crystal  symmetry  functional  remark  result
intermetallic Ni2PdIn4  R-3m  PBEsol  without LO-TO splitting  maximum zone-center phonon frequency (no LO-TO splitting) 194 1/cm
Ti2MnNi2CoAl2  P-4m2  PET-OMat-S (machine-learned potential)  -  softest optical mode frequency at q = 0 (negative if unstable) 150.3 1/cm
NaC9H7O7  P-1  PBEsol  -  static dielectric constant ε0 4.7
TiPtGe (titanium platinum germanide)  P4/nmm  PBEsol  -  ΔHf -0.56 eV per atom
Na2MnI6 (sodium manganese iodide)  Fm-3m  PBEsol  -  softest optical mode frequency at q = 0 (negative if unstable) -62.39 1/cm
Na2TiF6 (sodium titanium fluoride)  P-31m  PET-MAD-S 1.6 (machine-learned potential)  -  G_VRH 25.84 GPa; modulus of elasticity (Hill average) 66.18 GPa; C11 73.88 GPa; C12 30.18 GPa; C13 40.36 GPa; C33 87.87 GPa
intermetallic Y3Co7Ru2  R-3m  MACE-MPA-0 (machine-learned potential)  -  ΔHf -0.14 eV per atom
MgPo  F-43m  PBEsol  without LO-TO splitting  maximum zone-center phonon frequency (no LO-TO splitting) 220 1/cm